Calculated properties

| Compound | Space group | Method | Formation enthalpy [eV per atom] |
|---|---|---|---|
| Ag4In4Te3Se5 | P1 | HSE06 | -0.49 |